| Compound | Case | Method | Remark | EB of occupied level 25 (numbered from the HOMO, degenerate levels grouped) [eV] | EB of occupied level 26 (numbered from the HOMO, degenerate levels grouped) [eV] | EB of occupied level 27 (numbered from the HOMO, degenerate levels grouped) [eV] | EB of occupied level 28 (numbered from the HOMO, degenerate levels grouped) [eV] |
|---|---|---|---|---|---|---|---|
| gaseous Mo(EtCp)(CO)2 | name: dicarbonyl(ethylcyclopentadienyl)molybdenum | G0W0@ωB97X-D3(BJ)//ωB97X-D3(BJ) | not checked against measurements | 22.7 | 24.9 | 27.2 | 33.2 |